Simulation summary

At the LDA level, AgAlSn (F-43m, cubic) shows an elastic stiffness coefficient c44 of 19.82 GPa, a direction-averaged Drude plasma frequency of 7.065 eV, a ⟨ρλ⟩ (orientational average) of 11.44 10⁻¹⁶ Ω m², a Poisson's ratio (Voigt–Reuss–Hill average) of 0.408, a longitudinal sound velocity v_l (polycrystalline) of 3.887 km s⁻¹ and a transverse elastic wave velocity in the polycrystal of 1.529 km s⁻¹.

According to MACE-MPA-0 (machine-learned potential), Pb₅Sn₂S₅Se₂ (R3m, rhombohedral) has an elastic stiffness coefficient c44 of 31.49 GPa, a Poisson's ratio (Voigt–Reuss–Hill average) of 0.300, a longitudinal sound velocity v_l (polycrystalline) of 3.312 km s⁻¹, a transverse elastic wave velocity in the polycrystal of 1.769 km s⁻¹ and a θ_D^el of 195.2 K.

According to rVV10, MnNiPdS₆ (P312, trigonal) (remark: not the ground state; doubtful: it relaxed to a cell whose proportions differ from the given one's by over 8%) has an elastic stiffness coefficient c44 of 15.67 GPa, a largest single-site spin moment (m_max) of 2.664 μ_B and a Poisson's ratio (Voigt–Reuss–Hill average) of 0.283.

According to MACE-MPA-0 (machine-learned potential), Sc₂HfAlN (P4/mmm, tetragonal) has an elastic stiffness coefficient c44 of 89.76 GPa, a Poisson's ratio (Voigt–Reuss–Hill average) of 0.225, a longitudinal sound velocity v_l (polycrystalline) of 6.188 km s⁻¹, a transverse elastic wave velocity in the polycrystal of 3.685 km s⁻¹ and a θ_D^el of 473.1 K.

At the MACE-MPA-0 (machine-learned potential) level, Ag2TeI4 (I4/m) shows an elastic stiffness coefficient c44 of 4.43 GPa, a Poisson's ratio (Voigt–Reuss–Hill average) of 0.143, a longitudinal sound velocity v_l (polycrystalline) of 1.494 km s⁻¹, a transverse elastic wave velocity in the polycrystal of 0.964 km s⁻¹ and a θ_D^el of 91.85 K.

At the SevenNet-l3i5 (machine-learned potential) level, CaPtNiGa₂ (I-4m2, tetragonal) (remark: doubtful: it relaxed to a cell whose proportions differ from the given one's by over 8%) shows an elastic stiffness coefficient c44 of 21.25 GPa, a Poisson's ratio (Voigt–Reuss–Hill average) of 0.411, a longitudinal sound velocity v_l (polycrystalline) of 3.602 km s⁻¹, a transverse elastic wave velocity in the polycrystal of 1.401 km s⁻¹ and a θ_D^el of 179.3 K.

At the PET-OMat-S (machine-learned potential) level, YHf₂Rh₃ (P4/mmm, tetragonal) shows an elastic stiffness coefficient c44 of 41.56 GPa, a Poisson's ratio (Voigt–Reuss–Hill average) of 0.363, a longitudinal sound velocity v_l (polycrystalline) of 4.140 km s⁻¹, a transverse elastic wave velocity in the polycrystal of 1.917 km s⁻¹ and a θ_D^el of 243.1 K.

At the GGA-PBEsol level, MgHg₃S₄ (P-43m, cubic) shows an elastic stiffness coefficient c44 of 24.13 GPa, a Poisson's ratio (Voigt–Reuss–Hill average) of 0.376, a longitudinal sound velocity v_l (polycrystalline) of 3.562 km s⁻¹, a transverse elastic wave velocity in the polycrystal of 1.587 km s⁻¹ and a θ_D^el of 183.3 K.

At the PET-OMAD-S (machine-learned potential) level, Ti₃Ta₃C₄Si₂ (P3m1, trigonal) shows an elastic stiffness coefficient c44 of 170.9 GPa, a Poisson's ratio (Voigt–Reuss–Hill average) of 0.253, a longitudinal sound velocity v_l (polycrystalline) of 6.395 km s⁻¹, a transverse elastic wave velocity in the polycrystal of 3.679 km s⁻¹ and a θ_D^el of 528.0 K.

At the PET-OMat-S (machine-learned potential) level, RbCsMgCl₄ (I4mm, tetragonal) shows an elastic stiffness coefficient c44 of 5.63 GPa, a Poisson's ratio (Voigt–Reuss–Hill average) of 0.289, a longitudinal sound velocity v_l (polycrystalline) of 3.226 km s⁻¹, a transverse elastic wave velocity in the polycrystal of 1.757 km s⁻¹ and a θ_D^el of 184.9 K.

At the MACE-MPA-0 (machine-learned potential) level, MgLa₂HfO₆ (R3, rhombohedral) shows an elastic stiffness coefficient c44 of 65.92 GPa, a Poisson's ratio (Voigt–Reuss–Hill average) of 0.245, a longitudinal sound velocity v_l (polycrystalline) of 5.150 km s⁻¹, a transverse elastic wave velocity in the polycrystal of 2.994 km s⁻¹ and a θ_D^el of 416.2 K.

According to PET-OMat-S (machine-learned potential), Sc₃Pd₂Ga (P4/mmm, tetragonal) has an elastic stiffness coefficient c44 of 49.72 GPa, a Poisson's ratio (Voigt–Reuss–Hill average) of 0.333, a longitudinal sound velocity v_l (polycrystalline) of 4.860 km s⁻¹, a transverse elastic wave velocity in the polycrystal of 2.434 km s⁻¹ and a θ_D^el of 307.3 K.

At the PET-OMat-S (machine-learned potential) level, Ga₂Al₂AsBi₃ (P3m1, trigonal) shows an elastic stiffness coefficient c44 of 19.16 GPa, a Poisson's ratio (Voigt–Reuss–Hill average) of 0.262, a longitudinal sound velocity v_l (polycrystalline) of 3.408 km s⁻¹, a transverse elastic wave velocity in the polycrystal of 1.937 km s⁻¹ and a θ_D^el of 203.6 K.

At the SevenNet-l3i5 (machine-learned potential) level, Zr2PdGa (P4/mmm) (remark: doubtful: it relaxed to a cell whose proportions differ from the given one's by over 8%) shows an elastic stiffness coefficient c44 of 31.31 GPa, a Poisson's ratio (Voigt–Reuss–Hill average) of 0.428, a longitudinal sound velocity v_l (polycrystalline) of 4.333 km s⁻¹, a transverse elastic wave velocity in the polycrystal of 1.540 km s⁻¹ and a θ_D^el of 195.8 K.

According to SevenNet-0 (machine-learned potential), Hf₂GaAs₃ (P-4m2, tetragonal) has an elastic stiffness coefficient c44 of 13.78 GPa, a Poisson's ratio (Voigt–Reuss–Hill average) of 0.377, a longitudinal sound velocity v_l (polycrystalline) of 3.922 km s⁻¹, a transverse elastic wave velocity in the polycrystal of 1.742 km s⁻¹ and a θ_D^el of 219.8 K.

According to PET-OMAD-S (machine-learned potential), Co₂SnSi₂ (P-3m1, trigonal) has an elastic stiffness coefficient c44 of 55.96 GPa, a Poisson's ratio (Voigt–Reuss–Hill average) of 0.348, a longitudinal sound velocity v_l (polycrystalline) of 5.645 km s⁻¹, a transverse elastic wave velocity in the polycrystal of 2.728 km s⁻¹ and a θ_D^el of 381.2 K.

At the PET-OMat-S (machine-learned potential) level, PbGe₄S₂Se₃ (R3m, rhombohedral) shows an elastic stiffness coefficient c44 of 23.66 GPa, a Poisson's ratio (Voigt–Reuss–Hill average) of 0.265, a longitudinal sound velocity v_l (polycrystalline) of 3.309 km s⁻¹, a transverse elastic wave velocity in the polycrystal of 1.871 km s⁻¹ and a θ_D^el of 214.9 K.

According to GGA-PBEsol, InGeGaTe₃ (I4mm, tetragonal) has an elastic stiffness coefficient c44 of 1.91 GPa and a Poisson's ratio (Voigt–Reuss–Hill average) of 0.392.

According to PET-OMAD-S (machine-learned potential), MgTiZr2C (P4/mmm) has an elastic stiffness coefficient c44 of 71.93 GPa, a Poisson's ratio (Voigt–Reuss–Hill average) of 0.233, a longitudinal sound velocity v_l (polycrystalline) of 6.594 km s⁻¹, a transverse elastic wave velocity in the polycrystal of 3.892 km s⁻¹ and a θ_D^el of 494.5 K.

At the PET-OMat-S (machine-learned potential) level, TiNiP (P-6m2) shows an elastic stiffness coefficient c44 of 91.64 GPa, a Poisson's ratio (Voigt–Reuss–Hill average) of 0.294, a longitudinal sound velocity v_l (polycrystalline) of 6.954 km s⁻¹, a transverse elastic wave velocity in the polycrystal of 3.756 km s⁻¹ and a θ_D^el of 528.0 K.

According to SevenNet-0 (machine-learned potential), Ti3Mn2Pd (P4/mmm) has an elastic stiffness coefficient c44 of 75.25 GPa, a Poisson's ratio (Voigt–Reuss–Hill average) of 0.332, a longitudinal sound velocity v_l (polycrystalline) of 6.154 km s⁻¹, a transverse elastic wave velocity in the polycrystal of 3.086 km s⁻¹ and a θ_D^el of 427.9 K.

At the SevenNet-0 (machine-learned potential) level, RuRh₄Ga₅ (P4/mmm, tetragonal) shows an elastic stiffness coefficient c44 of 45.99 GPa, a Poisson's ratio (Voigt–Reuss–Hill average) of 0.405, a longitudinal sound velocity v_l (polycrystalline) of 4.841 km s⁻¹, a transverse elastic wave velocity in the polycrystal of 1.938 km s⁻¹ and a θ_D^el of 270.7 K.

At the MACE-MPA-0 (machine-learned potential) level, Y₂HfN₃ (I4/mmm, tetragonal) shows an elastic stiffness coefficient c44 of 125.0 GPa, a Poisson's ratio (Voigt–Reuss–Hill average) of 0.215, a longitudinal sound velocity v_l (polycrystalline) of 6.583 km s⁻¹, a transverse elastic wave velocity in the polycrystal of 3.967 km s⁻¹ and a θ_D^el of 546.5 K.

According to PET-MAD-S 1.6 (machine-learned potential), BaAgGaGe2 (I-4m2) has an elastic stiffness coefficient c44 of 34.17 GPa, a Poisson's ratio (Voigt–Reuss–Hill average) of 0.299, a longitudinal sound velocity v_l (polycrystalline) of 3.633 km s⁻¹, a transverse elastic wave velocity in the polycrystal of 1.944 km s⁻¹ and a θ_D^el of 228.0 K.

At the PET-MAD-S 1.6+D3(BJ) (machine-learned potential) level, HfZrRh₂Sb₂ (R3m, rhombohedral) shows an elastic stiffness coefficient c44 of 63.00 GPa, a Poisson's ratio (Voigt–Reuss–Hill average) of 0.305, a longitudinal sound velocity v_l (polycrystalline) of 4.852 km s⁻¹, a transverse elastic wave velocity in the polycrystal of 2.568 km s⁻¹ and a θ_D^el of 313.2 K.

According to PET-OMat-S (machine-learned potential), Ru₂PtAl₃ (P4/mmm, tetragonal) has an elastic stiffness coefficient c44 of 99.17 GPa, a Poisson's ratio (Voigt–Reuss–Hill average) of 0.291, a longitudinal sound velocity v_l (polycrystalline) of 5.748 km s⁻¹, a transverse elastic wave velocity in the polycrystal of 3.120 km s⁻¹ and a θ_D^el of 431.6 K.

At the PET-OMat-S (machine-learned potential) level, MgCdMo2N4 (P-3m1) shows an elastic stiffness coefficient c44 of 47.95 GPa, a Poisson's ratio (Voigt–Reuss–Hill average) of 0.307, a longitudinal sound velocity v_l (polycrystalline) of 6.821 km s⁻¹, a transverse elastic wave velocity in the polycrystal of 3.599 km s⁻¹ and a θ_D^el of 542.9 K.

At the PET-MAD-S 1.6 (machine-learned potential) level, CaRh₃InGe (P-6m2, hexagonal) shows an elastic stiffness coefficient c44 of 59.04 GPa, a Poisson's ratio (Voigt–Reuss–Hill average) of 0.316, a longitudinal sound velocity v_l (polycrystalline) of 4.888 km s⁻¹, a transverse elastic wave velocity in the polycrystal of 2.536 km s⁻¹ and a θ_D^el of 318.9 K.

At the GGA-PBEsol level, CuInSn (F-43m, cubic) shows an elastic stiffness coefficient c44 of 22.73 GPa, a Poisson's ratio (Voigt–Reuss–Hill average) of 0.345, a longitudinal sound velocity v_l (polycrystalline) of 3.703 km s⁻¹, a transverse elastic wave velocity in the polycrystal of 1.803 km s⁻¹ and a θ_D^el of 218.6 K.

At the MACE-MPA-0 (machine-learned potential) level, CrAg₈ (I4/mmm, tetragonal) shows an elastic stiffness coefficient c44 of 45.69 GPa, a Poisson's ratio (Voigt–Reuss–Hill average) of 0.350, a longitudinal sound velocity v_l (polycrystalline) of 3.658 km s⁻¹, a transverse elastic wave velocity in the polycrystal of 1.759 km s⁻¹ and a θ_D^el of 225.0 K.

At the HSE level, ScAgCuAl (F-43m, cubic) shows an elastic stiffness coefficient c44 of 57.48 GPa, a Poisson's ratio (Voigt–Reuss–Hill average) of 0.334, a longitudinal sound velocity v_l (polycrystalline) of 5.004 km s⁻¹, a transverse elastic wave velocity in the polycrystal of 2.499 km s⁻¹ and a θ_D^el of 327.9 K.

At the SevenNet-0+D3(BJ) (machine-learned potential) level, AsOCl (arsenic(III) oxychloride) (P4/nmm, tetragonal) shows an elastic stiffness coefficient c44 of 5.15 GPa and a Poisson's ratio (Voigt–Reuss–Hill average) of 0.297.